First-principles data

With r2SCAN on HSE06 geometries, we obtain for a defect pair of a N-on-O substitution and a Ca-on-Hf substitution (N_O–Ca_Hf) in m-hafnium oxide (charge +1, spin 1, on the O site with 3 Hf at a mean 2.08 Å, about C1 symmetry, nucleus: O with 4 Hf at 2.13 to 2.28 Å, 2.54 Å from the atom with the most spin) a nuclear quadrupole coupling constant of ¹⁷O of -1.02 MHz and a spin-up minus spin-down electron count in the atom's Voronoi cell of 0.021 electrons.
Calculations on a Mn-on-Zr substitution (Mn_Zr) in m-zirconia (charge -2, spin 5/2, about C1 symmetry, nucleus: O with 2 Zr at 1.97 to 2.08 Å and 1 Mn at 2.09 Å, 2.09 Å from the atom with the most spin) with r2SCAN on HSE06 geometries yield a nuclear quadrupole coupling constant of ¹⁷O of 0.31 MHz and a spin-up minus spin-down electron count in the atom's Voronoi cell of 0.055 electrons.
With r2SCAN on HSE06 geometries, we obtain for a defect pair of a S-on-O substitution and a C-on-Si substitution (S_O–C_Si) in low quartz (silica) (charge +1, spin 1/2, about C1 symmetry, nucleus: O with 2 Si at 1.61 Å, 3.17 Å from the atom with the most spin) a nuclear quadrupole coupling constant of ¹⁷O of -5.08 MHz and a spin-up minus spin-down electron count in the atom's Voronoi cell of 0.021 electrons.
With r2SCAN on HSE06 geometries, we obtain for a defect pair of a Si-on-Al substitution and a Ge-on-Al substitution (Si_Al–Ge_Al) in alpha-alumina (space group #167) (charge -1, spin 1/2, about C3 symmetry, nucleus: O with 4 Al at 1.87 to 1.99 Å, 2.81 Å from the atom with the most spin, mean of 3 alike) (remark: this charge is never the stable one) a nuclear quadrupole coupling constant of ¹⁷O of 2.37 MHz and a spin-up minus spin-down electron count in the atom's Voronoi cell of 0.053 electrons.
Calculations on a defect pair of a N-on-O substitution and a La-on-Zr substitution (N_O–La_Zr) in ordered Hf0.5Zr0.5O2 (space group #7) (polar orthorhombic phase, Hf and Zr in alternate (001) planes, charge +1, spin 1/2, on the O site with 2 Hf and 2 Zr at a mean 2.19 Å, about C1 symmetry, nucleus: O with 2 Zr at 2.12 to 2.27 Å and 2 Hf at 2.13 to 2.36 Å, 2.67 Å from the atom with the most spin) with r2SCAN on HSE06 geometries yield a nuclear quadrupole coupling constant of ¹⁷O of -1.22 MHz and a spin-up minus spin-down electron count in the atom's Voronoi cell of 0.015 electrons.